Calculated properties

crystal, case, functional, remark, C_Q(¹⁷O) [MHz]
melt-quenched amorphous InGaZnO₄ (quench rate 3 K/ps), "O atom (bonded to 3 In at 2.04 to 2.59 Å), defect-free, quenched sample 1", r2SCAN with semicore states, such values missed their lab check; a learned potential made the glass, 5.19